Calculated properties

Compound	Symmetry	System	Method	Change in the relaxation volume on pairing [Å³]	Largest displacement of a host atom [Å]	Bader charge of Al [e]	Shortest Al-Cu distance [Å]	Displacement of Al off the lattice site [Å]	Bader charge of Ru [e]
Cu	No. 225	Al-Ru complex formed by replacing two Cu atoms with one Al and one Ru, 3.55 Å pair in a 108-site cell, parent sites 3.57 Å apart, 4 host atoms common to both first shells	r2SCAN	0.2	0.04	1.76	2.53	0.02	-0.25